Calculated properties

When monoclinic TiHfN2Se [C2/m] is calculated with r²SCAN+SOC (remark: doubtful: it includes the strain energy of another functional's geometry), the mixing energy relative to Ti2N2Se and Hf2N2Se in the P-3m1 structure is 18.57 meV per atom.